| Formula | System | Theory | Remark | E$_{elec}$(RC) rel. to isolated reactants [kJ mol⁻¹] | ΔE$_{el}$(separated reactants → TS1, Si–O formation + 2 H transfers) [kJ mol⁻¹] | Electronic energy of the first intermediate relative to the separated reactants (with the bond whole) [kJ/mol] | ΔE(TS2, Ge–Si cleavage + H transfer) vs. separated reactants [kJ mol⁻¹] | Electronic energy of the second intermediate relative to the separated reactants (with the bond broken and nothing in its place) [kJ/mol] | Electronic energy of the third transition state relative to the separated reactants (Si-O forms and H transfer) [kJ/mol] |
|---|---|---|---|---|---|---|---|---|---|
| Ge-Si bond oxidation in an aqueous medium with H$_2$O$_2$ as the oxidizing agent (SiGe represented by a Ge(OH)$_3$-SiH$_3$ cluster) | reactants plus 3 explicit H2O, etchant conc. 1 M, multistep oxidative route | ωB97M-V/SMD//B3LYP-D4 | this method missed its lab check | -43.5 | 13.9 | 6.6 | 13.4 | -73.6 | -26.3 |